When diamond(100)-(2×1), with one H on each dimer atom, after adsorbing 4.0 HF per nm² (1.01 nm² cell) is calculated with r²SCAN+rVV10 (remark: a rebuilt layer, which a real surface needn't reach; from a provisional projection), the mean F-H ICOHP for added F bonded to 1 H is -9.13 eV and the mean ICOBI per F–H bond, added F with 1 H neighbors is 0.63.